Calculated properties

Q: What does r²SCAN give for Rb2NaCoC6N6 (P2_1/c)?
A: The volume is 18.0 Å³ per atom.

Task: estimate the r²SCAN+rVV10 result for Hf4AsTe5 (C2/m).
Answer: interband ε2 (0.5 eV) 11, interband ε2 (0.75 eV) 7.3, interband ε2 (1 eV) 7.9, interband ε2 (1.25 eV) 17, interband ε2 (1.5 eV) 21 and interband ε2 (2 eV) 17

Q: What does HSE06 give for K3Sr2RhO6 (C2/m)?
A: The calculated least direct gap is 1.71 eV.

Q: What does r²SCAN give for chalcopyrite AgAlSe2 (I-42d)?
A: The mean Bader charge (Ag) is 0.35 e, the mean Bader charge (Al) is 2.23 e and the mean Bader charge (Se) is -1.29 e.

Task: estimate the r²SCAN+U shifted to the HSE06 gap result for SrMn3(PO4)3 (Imma).
Answer: refractive index at long wavelengths 1.82, electronic permittivity 3.32, refractive index at 589 nm 2.25, birefringence at long wavelengths 0.193, birefringence at 589 nm 1.272 and onset of direct absorption at 1 per μm 1.68 eV

Task: estimate the r²SCAN result for InEu2 (Pnma).
Answer: unscreened plasma energy of free electrons 1.41 eV, least unscreened plasma energy over polarisations 1.19 eV, lowest plasmon 10.49 eV, plasmonic quality −ε1/ε2 at 633 nm 0.12, sunlight absorbed by an opaque piece 48 % and daylight through a 10 nm film 35 %

Task: estimate the r²SCAN result for In3AuTi4 (P4/mmm).
Answer: calculated band gap 0.00 eV

Q: What does r²SCAN+rVV10 give for C4H9N7 (P2_1/m)?
A: The hole mass (along b) is 4.5 m_e and the hole mass (at 2° from c) is 17 m_e.

Q: What does r²SCAN give for SnPtSb (P2_1/c)?
A: The mean Bader charge (Pt) is -1.06 e, the mean Bader charge (Sn) is 0.70 e and the mean Bader charge (Sb) is 0.35 e.

Task: estimate the r²SCAN result for Al3CrLa3Ge2 (P-62m).
Answer: largest spin moment within a sphere 3.27 μB

Task: estimate the r²SCAN result for YbAu3 (Pmmn).
Answer: permittivity at 633 nm (ε1) -13 and permittivity at 633 nm (ε2) 14

Q: What does r²SCAN give for CuMgSi2O6 (C2/c)?
A: The gap slope with pressure is -15.9 meV/GPa, the calculated gap slope with log volume is 1.35 eV, the calculated least direct gap slope with log volume is 1.39 eV, the log moment slope with log volume is 0.01 and the hydrostatic bulk modulus is 84.6 GPa.

Q: What does r²SCAN give for Ag5Cu2 (I4/mmm)?
A: The absorption of a small sphere in water (400 to 700 nm) is 38 μm²/μm³ and the absorption of a small sphere in water (700 to 1350 nm) is 0.46 μm²/μm³.

Q: What does r²SCAN give for ZnMg11La (C2/m)?
A: The unscreened plasma energy of free electrons is 4.23 eV, the least unscreened plasma energy over polarisations is 3.46 eV, the lowest plasmon is 11.01 eV, the plasmonic quality −ε1/ε2 at 633 nm is 1.1, the sunlight absorbed by an opaque piece is 24 % and the daylight through a 10 nm film is 21 %.

Q: What does r²SCAN give for Sc6P2O (P2_1/c)?
A: The elastic constant (C46) is -1.2 GPa.

Task: estimate the r²SCAN result for AlRuSi (P-1).
Answer: nearest neighbours (Ru–Si) 2.49 Å and nearest neighbours (Al–Si) 2.51 Å

Q: What does r²SCAN+U give for Sn2FeCaO6 (P4_2/nmc)?
A: The bulk over shear modulus is 2.05, the longitudinal sound speed is 7.11 km/s, the transverse sound speed is 3.86 km/s, the mean sound speed is 4.31 km/s, the Debye temperature is 563 K and the minimum lattice thermal conductivity is 1.6 W/(m K).

Q: What does r²SCAN give for Co5Ca2C4 (Fmmm)?
A: The field gradient Vzz (Ca) is -2.60 ×10²¹ V/m², the field gradient's asymmetry (Ca) is 0.36, the quadrupole coupling size (Ca) is 2.57 MHz, the highest NQR line (Ca) is 0.543 MHz, the field gradient Vzz (C) is 0.92 ×10²¹ V/m² and the field gradient's asymmetry (C) is 0.34.

Task: estimate the r²SCAN result for Mn2ScLaSi2C (Cm).
Answer: states at the Fermi level per eV per atom of its element (La 5d) 0.35, states at the Fermi level per eV per atom of its element (La 4f) 0.051, states at the Fermi level per eV per atom of its element (Sc 3d) 0.39, states at the Fermi level per eV per atom of its element (Mn 3d) 0.56, states at the Fermi level per eV per atom of its element (Si 3p) 0.22 and states at the Fermi level per eV per atom of its element (C 2p) 0.089

Q: What does r²SCAN give for GaCo8 (I4/mmm)?
A: The electrons per atom (filled shells, Co 3d) is 7.8, the band centre from the Fermi level (filled shells, Co 3d) is -2.87 eV, the electrons per atom (filled shells, Ga 4s) is 1.3, the band centre from the Fermi level (filled shells, Ga 4s) is -7.87 eV, the electrons per atom (filled shells, Ga 4p) is 2.8 and the band centre from the Fermi level (filled shells, Ga 4p) is -4.42 eV.

Task: estimate the r²SCAN+rVV10 result for Sc2S3 (scandium(III) sulfide) (P-3m1).
Answer: electrons per atom (filled shells, Sc 3d) 1.6, electrons per atom (filled shells, S 3p) 4.8 and band centre from the valence band top (filled shells, S 3p) -2.07 eV

Task: estimate the r²SCAN+U result for Pd4Co3SrO12 (Im-3).
Answer: energy of formation -1.07 eV per atom

Q: What does r²SCAN give for Hf4C3 (R-3m)?
A: The colour CIELAB (L*) is 72, the colour CIELAB (a*) is 1, the colour CIELAB (b*) is 0.00 and the colour CIELAB (C*) is 1.

Task: estimate the HSE06 result for Cr2Ba2TlF11 (I4/mmm).
Answer: calculated least direct gap 5.89 eV and calculated band gap with spin-orbit coupling 5.87 eV